DFT results

Within PBEsol, the (001) surface of LaPbO$_{2}$Cl (No. 11) (d$_{slab}$ = 15.8 Å) is found to have a surface energy σ of 0.4 J m⁻².
The (110) surface of IrRhGe4 (I41/amd) (6.2 Å film) was studied in r²SCAN+SOC, where its surface energy σ equals 1.1 J m⁻².
The (11$\bar{2}$0) surface of ScCu$_{4}$P$_{2}$ (No. 166) (d$_{slab}$ = 9.8 Å) was studied in MACE-MPA-0 (machine-learned potential), where its surface energy σ equals 1.0 J m⁻².
The (110) surface of MgNbPt$_{2}$ (No. 123) (d$_{slab}$ = 10.1 Å) was studied in PET-OMat-S (machine-learned potential), where its surface energy σ equals 1.8 J m⁻².